{"compound": "Ta3B4 (tantalum boride)", "space_group": "#71", "system": "Bi_Ta (7-fold site), on 1 of 15 sublattice sites", "method": "PET-OMAD-S (machine-learned potential)", "ΔE_sub [eV]": 7.39}
{"compound": "Cu9Zn2Ge", "space_group": "P4/mmm", "system": "Al substituting for Zn, 1 in 8", "method": "DFT-HSE06", "ΔE_sub [eV]": -0.48}